(001) BiInS<sub>3</sub> surface in Pnma, 19.5 Å thick film / HSE06 / surface energy: 0.1 J/m2
(010) Ca<sub>3</sub>Al<sub>2</sub>Si<sub>2</sub> surface in Immm, 11.1 Å thick film / PET-OMat-S (machine-learned potential) / surface energy: 0.8 J/m2
(10-10) RhNi<sub>3</sub> surface in P6<sub>3</sub>/mmc, 8.8 Å thick film / PBEsol / surface energy: 2.4 J/m2
(11-20) CsClF<sub>6</sub> surface in R-3m, 14.3 Å thick film / PBEsol / surface energy: 0.1 J/m2